Computed values

Within r2SCAN+rVV10, the TiF$_4$ adsorption complex on clean Ir(111) (molecular adsorption, coverage 0.98 nm⁻²) is found to have a shortest bond from adsorbate Ti to surface Ir of 2.48 Å, a shortest bond from adsorbate F to surface Ir of 2.12 Å and a largest Δr(Ti–F) upon adsorption of 0.225 Å.